DFT results

harmonic transition-state theory on r2SCAN+rVV10//rev-vdW-DF2 gives the reaction Co(EtCp)2* → Co(EtCp)* + (EtCp)* on Si-terminated CoSi2(111) precovered with 4.7 I per nm² (1.49 nm² cell) (remark: the same calculation in rev-vdW-DF2 missed its lab check on clean surfaces' barriers; DFT didn't follow the whole path; may be too fast, as any rise to the separated fragments isn't counted) a log10 γ (reaction probability per gas-phase collision with the surface, no blocking by the layer, 300 °C) of -11.9.
HISS gives O vacancy with 2 added H atoms near the amorphous La2O3/amorphous SiO2 interface (6.0 Å into the amorphous SiO2 from interface 1) (remark: one site in one model; shallow levels aren't counted; the passivant doesn't stay bonded at the defect; includes a wider rearrangement of the stack) a stable defect charge at EF − EV = 0, with EV that of a-La2O3 of 4 e and a stable charge state at the CBM of amorphous La2O3 of 0.00 e.
r²SCAN gives Sb at the Σ13 (510)[001] symmetric tilt grain boundary in bcc Mo (one solute atom per 0.76 nm²) (remark: this method missed its lab check) a lowest segregation energy, referenced to a substitutional site in bulk Mo (negative values favour segregation) of -1.10 eV.
RPBE//rev-vdW-DF2 predicts that the reaction TiCl* → Ti* + Cl* on Si/Ti-terminated Ti5Si3(0001) (remark: this method puts whole depositions too far uphill; the program warned about an electronic state) has a reaction energy at infinite separation of the adsorbed species of -0.20 eV.
HSE06 ΔSCF on r2SCAN+rVV10 geometries predicts that a Zr atom (in C9H17N2Zr; bonded to 2 N and 5 C, and to 2 O of the surface) of the adsorbed product of the step O-H* + ZrCp(NMe2)3 → O-Zr(C5H5)(NMe2)2* + HNMe2 on amorphous HfO2 with 6.7 OH per nm² (coverage 0.84 per nm²) (remark: its lab check passed, but had no case like this; one small patch, and a learned potential made the glass; its calibration, in a metal, may not carry over; the product may have lower forms; less sure for a transition metal in a compound) has a Zr 3d5/2 binding energy (referenced to the vacuum level of the adsorbate-free surface, calibrated to one measured line) of 185.43 eV.
r2SCAN+rVV10 predicts that the band of the bend of OH bonded to three Ti (6 modes per cell) at the reacting site before the step O-H* + MoO2Cl2 → O-MoO2Cl* + HCl on O-terminated TiN(111) (a full O layer at the next N sites) with H on 1/3 of the O atoms (0.9 nm² cell) (remark: such values missed their lab check in r2SCAN+rVV10; an idealized termination; less sure, as it couples to atoms that were held) has an intensity-weighted centroid of the harmonic frequencies of 634 cm⁻¹ and an ω_harm (D in place of H) of 506 cm⁻¹.
r2SCAN+rVV10 gives RuCpEt(CO)2 adsorbed on bare β-Mo2N(001) (coverage 0.69 per nm², intact) (remark: partly dissociated, with a bond stretched by over 18%; the surface is metastable, as it has a lower form) an E_def(surface) of 1.09 eV.
RPBE//rev-vdW-DF2 predicts that the reaction MoI4* + Si* → MoI3* + SiI* on Mo/Si-terminated tetragonal MoSi2(110) has an E_act vs. separately adsorbed reactants of 1.00 eV.
r2SCAN on HSE06 geometries predicts that an interstitial Ti atom in diamond cubic silicon (charge 0, spin 1, about C3v symmetry, nucleus: Si with 4 Si at 2.34 to 2.35 Å, 4.52 Å from the atom with the most spin, mean of 6 alike) (remark: the ground state is unsure; the isotropic part lacks core polarization) has an isotropic hyperfine interaction with the ²⁹Si nucleus of -6.48 MHz and an anisotropic part b of the silicon-29 hyperfine interaction (where A∥ = a + 2b) of -0.13 MHz.
HSE06 predicts that a complex of C substituting for Al and Zr substituting for Al in α-alumina (space group R-3c) (charge +1, spin 1/2, about C3 symmetry, nucleus: C with 3 O at 1.39 Å, part of the defect and with the most spin) (remark: this charge is never the stable one) has an isotropic ¹³C hyperfine coupling constant of 494 MHz, an axial component b of the carbon-13 hyperfine tensor (A∥ = a + 2b) of 75.7 MHz, a net spin within the atom's Voronoi cell of 0.674 electrons, a local s-channel spin population (PAW-sphere projection) of 0.076 electrons and a PAW-sphere p spin population of the atom of 0.377 electrons.
r²SCAN gives a-Ga-Zn-O (Ga:Zn = 1:2) containing an O_i defect (charge 0, as a peroxide ion, with O bonded to Ga at 1.94 Å, Ga at 1.94 Å, and O bonded to Zn at 2.05 Å, Zn at 2.06 Å) (remark: a learned potential made the glass; the holes would rather be in the valence band) a r(O–O) of 1.488 Å, a harmonic wavenumber of the highest localised defect vibration (host immobilised) of 879 cm⁻¹ and a mean atoms-in-molecules (AIM) charge of that oxygen of -0.72 e.
LAK on r2SCAN geometries gives a Zn atom (bonded to 4 O; 3.49 Å from the defect) at an O vacancy (charge 0; the missing O was bonded to 1 In and 2 Ga; nearest metals In at 1.3 Å, Ga at 1.8 Å, Ga at 2.4 Å, In at 3.3 Å and Zn at 3.5 Å) in non-crystalline In–Ga–Zn oxide with [In]:[Ga]:[Zn] = 2:3:1 (remark: such values missed their lab check; a learned potential made the glass) a ⁶⁷Zn C_Q of 16.2 MHz.
r²SCAN gives a single interstitial Rh atom in a-Ge2As3Se5 (charge +3, mean over cells' lowest sites) (remark: a learned potential made the glass; the guest binds to a flaw of the glass in some cells) a Bader effective charge of Rh, positive for electron loss of 0.10 e and a total spin magnetic moment of 0.0 Bohr magnetons.
RPBE//rev-vdW-DF2 gives the reaction AlH(N(CH3)2)2* → Al(N(CH3)2)2* + H* on Al-terminated D023-ZrAl3(110) (remark: this method puts whole depositions too far uphill) a reaction energy at infinite separation of the adsorbed species of 0.14 eV.
r²SCAN predicts that a single F atom inserted into amorphous Ru80P20 (in one cell, at the most stable site, with nearby atoms Ru 2.17, Ru 2.25, Ru 2.45, Ru 2.47 Å away) (remark: a most stable site has a host atom moved to another place, and a lower one may have been missed; a learned potential made the glass) has a lowest of the three F vibrational frequencies with host atoms fixed of 207 cm⁻¹, a F local vibrational mode (LVM) frequency (middle of three, fixed host) of 213 cm⁻¹ and a ν_max of the three F modes (host fixed) of 292 cm⁻¹.
HSE06 gives interstitial O in the Al2O3/Ge(001) interface region (1.5 Å into the Ge from interface 2, the lower (001) face of Ge against Al2O3, bonded to 2 Ge at charge 0, bonded to 1 Al + 2 Ge at charge -2) (remark: one site in one model; one charge is only metastable; not converged with the cell's size; this method missed its lab check) a 0/-1 trap level above the germanium valence band edge of 1.24 eV, a trap depth below the Ge conduction band, 0/-1 transition of -0.58 eV, a (0/-1) charge transition level above the VBM of amorphous Al2O3 of 3.50 eV, a conduction band minimum of amorphous Al2O3 minus the (0/-1) charge transition level of 1.94 eV, a 0/-2 trap level above the germanium valence band edge of 0.90 eV and a trap depth below the Ge conduction band, 0/-2 transition of -0.24 eV.